PBEsol run on Zn3HgTe4 (P-43m) finished: Debye temperature from elastic constants = 193.6 K
PET-MAD-S 1.6 (machine-learned potential) run on In2Ga2As3Sb (Pm) finished: Debye temperature from elastic constants = 253.7 K
PET-MAD-S 1.6 (machine-learned potential) run on Ga2SbP (P-4m2) finished: Debye temperature from elastic constants = 312.8 K
PET-MAD-S 1.6+D3(BJ) (machine-learned potential) run on InGa2Al2As5 (Cm) finished: Debye temperature from elastic constants = 320.9 K
PBE run on Hf3Ti2N5 (C2/m) finished: Debye temperature from elastic constants = 574.6 K
PET-MAD-S 1.6 (machine-learned potential) run on CdHgTe2 (P-4m2) finished: Debye temperature from elastic constants = 119.7 K
PBEsol run on YScIn2N4 (C2/m) finished: Debye temperature from elastic constants = 531.3 K
MACE-MPA-0 (machine-learned potential) run on Cu4Mn2SnPtS8 (Amm2) finished: Debye temperature from elastic constants = 232.0 K
MACE-MPA-0 (machine-learned potential) run on TaTi3O8 (Pmmm) finished: Debye temperature from elastic constants = 593.2 K
PET-OMat-S (machine-learned potential) run on Ru2Fe4Co5Ni (I4/mmm) finished: Debye temperature from elastic constants = 390.5 K
PBE run on TaNbTe8 (P422) finished: Debye temperature from elastic constants = 179.2 K
PET-OMat-S (machine-learned potential) run on SiGe3 (P-4m2) finished: Debye temperature from elastic constants = 380.8 K
PBE run on In5GaP3As3 (P31m) (remark: doubtful) finished: Debye temperature from elastic constants = 256.4 K
PBE+D3(BJ) run on Cd2TeSe (P-4m2) finished: Debye temperature from elastic constants = 159.9 K
PBEsol run on Cs2Pd3S4 (Fmmm) finished: Debye temperature from elastic constants = 156.3 K
SevenNet-0 (machine-learned potential) run on YSc4Al2N7 (Cm) finished: Debye temperature from elastic constants = 724.3 K
PBE run on YInScAlN4 (Cm) finished: Debye temperature from elastic constants = 420.4 K
GFN1-xTB (tight binding) run on In6As5P (Cm) finished: Debye temperature from elastic constants = 173.9 K
SevenNet-l3i5 (machine-learned potential) run on AlInO3 (C2/m) finished: Debye temperature from elastic constants = 498.1 K
MACE-MPA-0 (machine-learned potential) run on Mo3IrO8 (P2/m) finished: Debye temperature from elastic constants = 455.1 K
PET-OMat-S (machine-learned potential) run on CoAu3 (Pm-3m) (remark: not the ground state) finished: Debye temperature from elastic constants = 148.8 K
SevenNet-l3i5 (machine-learned potential) run on CaIrS3 (Cmcm) finished: Debye temperature from elastic constants = 282.1 K
PBEsol run on Sn3Si (P-4m2) finished: Debye temperature from elastic constants = 241.5 K
SevenNet-l3i5 (machine-learned potential) run on Mg4SnGeSi2O12 (P1) finished: Debye temperature from elastic constants = 467.8 K